DFT results

We ran RPBE + transition-state theory with a kT/h prefactor on three-coordinated Si defect (2 × N, 1 × O neighbors) near the interface of Si(001) with Si4O5N2 (1.9 Å into the amorphous Si4O5N2 from interface 1, total charge 0, reaction: Si-H + HF → Si-F + H2) (remark: one path at one site in one model; not checked against measurements) and found that its log10 of the zero-point-corrected forward rate per second (at 125 °C) is -7.1, its log10 of the zero-point-corrected forward rate per second (at 400 °C) is 1.3, its log10 of the zero-point-corrected reverse rate per second (at 125 °C) is -20.9 and its log10 of the zero-point-corrected reverse rate per second (at 400 °C) is -6.8.
When V_O near the amorphous-Al2O3/SnO(001) interface (2.7 Å into the SnO from interface 1, total charge +1, reaction: H in the O vacancy → the vacancy + H on a nearby anion) is calculated with HISS + transition-state theory with a kT/h prefactor (remark: one path at one site in one model; not checked against measurements), the log10 of the zero-point-corrected forward rate per second (at 125 °C) is -8.6, the log10 of the zero-point-corrected forward rate per second (at 400 °C) is 0.4, the log10 of the zero-point-corrected reverse rate per second (at 125 °C) is 6.7 and the log10 of the zero-point-corrected reverse rate per second (at 400 °C) is 9.5.